First-principles data

AlN6Sc5 [No. 12] by DFT-LDA → lattice constant a 10.25 Å, lattice constant b 3.095 Å, lattice constant c 8.786 Å